Calculated properties

At the ωB97X-D3(BJ) level, gaseous VH(vinyl)3⁻ (triplet, rearranged, anion of: hydridotrivinylvanadium) shows a Hirshfeld charge on the V atom of 0.27 e and a Hirshfeld spin population on the V atom of 1.87.